Si–O bond scission of Si(OH)2–O by H3PO4 together with the H3O⁺ cation in water, cyclic Si(OH)2O(SiH2O)2 (cluster model for strained SiO2), 3 further explicit waters, etchant at 1 mol/L, its parts already together, associative path by LC-ωPBE-D3(BJ)/SMD//B3LYP-D4 (remark: this method missed its lab check) -> relative Gibbs energy of the pre-reactive complex (25 °C, separated reactants as zero) 30.8 kJ/mol, ΔG_TS1 relative to the sum of the isolated reactants (Si–O bond making, T = 25 °C) 62.2 kJ/mol, Gibbs energy change from the separated reactants to the first intermediate (adduct) at 25 °C 52.0 kJ/mol, free energy at 25 °C of the second activated complex (2 hydrogen transfers) relative to the sum of the individual reactant free energies 63.3 kJ/mol, relative free energy at 25 °C of the adduct formed as the second intermediate, with the sum of the isolated reactants set to zero 54.6 kJ/mol, ΔG(separated reactants → TS3, 25 °C) for Si–O cleavage coupled with 2 H transfers 64.7 kJ/mol
indium gallium oxide (amorphous, 1 In per 5 Ga), Ga atom (neighbours O at 1.78, 1.91 and 1.92 Å; H at 1.59 Å; nearest metal Ga at 2.97 Å; 1.59 Å from the defect) at an O vacancy holding one H (charge +1; as H on metal; the missing O was bonded to 4 Ga; nearest metals Ga at 1.9 Å, Ga at 2.2 Å, Ga at 2.3 Å, Ga at 2.5 Å and Ga at 3.3 Å) by DFT (r2SCAN) (remark: such values missed their lab check; a learned potential made the glass) -> ⁷¹Ga quadrupole coupling C_Q (eQV_zz/h) 29.6 MHz, quadrupolar asymmetry parameter ηQ 0.73
decomposition of surface-bound HCHO to surface-bound HCO and H on Ir(111) with 7.8 coadsorbed CO per nm², 1.03 nm² cell by rev-vdW-DF2 (remark: this method missed its lab check on clean surfaces' barriers; the layer rearranges into a higher form than its reference, and a lower one may exist; any barrier to entering the layer is left out; the saddle is mainly another motion than the bond's breaking) -> energy of the activated complex relative to the reactant in the gas phase -0.52 eV
P21/c-phase Hf0.5Zr0.5O2 with 3.12% of the cation sites taken by Sc and 1.56% of the anion sites taken by F, stress-free, one quasi-random Zr16Hf15ScO63F cell by HSE06 on r²SCAN+rVV10 geometries (remark: not checked against measurements) -> relative energy (polar Pca2_1 phase = 0) -64.8 meV per formula unit